## Be5Te3Se2 in I-4m2, holes
HSE06+SOC results
thermoelectric power (TEP) at 900 K with doping of 1e+18 per cubic centimetre: 594 uV/K
thermoelectric power (TEP) at 900 K with doping of 1e+19 per cubic centimetre: 398 uV/K
thermoelectric power (TEP) at 900 K with doping of 1e+20 per cubic centimetre: 223 uV/K
thermoelectric power (TEP) at 900 K with doping of 1e+21 per cubic centimetre: 89 uV/K

## Ba2 Bi2 O1 Zn2 in P6_3/mmc
r2SCAN+rVV10 results
remark: may be too low, without LO-TO splitting
largest phonon frequency in the Brillouin zone: 536 cm-1